Q: What does PBEsol ΔSCF on r2SCAN geometries give for the F-F pair (F_O–F_O) in bixbyite scandia (charge 0, atom: Sc with 4 O at 2.06 to 2.19 Å and 2 F at 2.06 to 2.66 Å, 2.0 Å from the defect) (remark: such values missed their lab check, which had only other elements)?
A: The Sc 2p core-level shift relative to the same site in the perfect crystal is -0.90 eV and the Sc 2p XPS chemical shift vs. the mean of all scandium sites in the defect-free crystal is -0.93 eV.

Q: What does HSE06 ΔSCF on r2SCAN geometries give for In on Ga's site next to Sc on Ga's site in wurtzite GaN (P63mc) (charge 0, atom: Sc with 4 N at 2.05 to 2.07 Å, part of the defect) (remark: such values missed their lab check, which had only other elements)?
A: The Sc 2p core-level binding energy shift relative to substitutional Sc on the Ga site in charge state 0 is -0.06 eV.

Q: What does PBEsol ΔSCF on r2SCAN geometries give for the P-Sc pair (P_C–Sc_Si) in 4H-silicon carbide (No. 186) (4H polytype, charge 0, on the C site with 4 Si at 1.89 Å and the Si site with 4 C at 1.88 to 1.89 Å, atom: Sc with 4 C at 2.08 to 2.38 Å, 1 P at 2.43 Å and 3 Si at 2.68 Å, part of the defect) (remark: such values missed their lab check, which had only other elements)?
A: The Sc 2p core-level binding energy shift relative to substitutional Sc on the Si site in charge state -1 is -0.02 eV.

Q: What does HSE06 ΔSCF on r2SCAN geometries give for the C-Sc pair (C_O–Sc_Hf) in ordered Hf0.5Zr0.5O2 (No. 7) (polar orthorhombic phase, Hf and Zr in alternate (001) planes, charge -1, on the O site with 2 Hf at 2.04 to 2.13 Å and 1 Zr at 2.17 Å, atom: Sc with 6 O at 2.07 to 2.27 Å and 1 C at 2.20 Å, part of the defect) (remark: such values missed their lab check, which had only other elements)?
A: The Sc 2p core-level binding energy shift relative to substitutional Sc on the Hf site in charge state -1 is -1.19 eV.

Task: estimate the HSE06 ΔSCF on r2SCAN geometries result for the Sc-vacancy pair (Sc_Al–V_N) in aluminum nitride (AlN) (charge +3, atom: Sc with 4 N at 2.00 to 2.86 Å, part of the defect) (remark: such values missed their lab check, which had only other elements).
Answer: Sc 2p core-level binding energy shift relative to substitutional Sc on the Al site in charge state 0 2.38 eV